| Compound | Space group | System | Theory | Remark | Formation energy from the elements [eV atom⁻¹] |
|---|---|---|---|---|---|
| Fe4HfZr | #164 | - | HSE | - | -0.17 |
| C2GeSnV2 | #119 | - | LDA | doubtful: it includes the strain energy of another functional's geometry | 0.78 |
| C20H14N2O2 | P-1 | - | SevenNet-l3i5+D3(BJ) (machine-learned potential) | - | -0.12 |
| BrErSe | #59 | - | MS-B86bl | not the ground state; doubtful: it includes the strain energy of another functional's geometry | -1.89 |
| FeCo2 | Cmmm | - | PET-OMat-S (machine-learned potential) | not the ground state | 0.02 |
| Mo2S2SeTe | - | two-dimensional structure | HSE | doubtful: it includes the strain energy of another functional's geometry | -0.72 |
| Al4P3Bi | I-42m | - | r2SCAN+D4 | doubtful: it includes the strain energy of another functional's geometry | -0.48 |
| C2CoSc | #38 | - | RPA@PBEsol | doubtful: it includes the strain energy of another functional's geometry | -0.33 |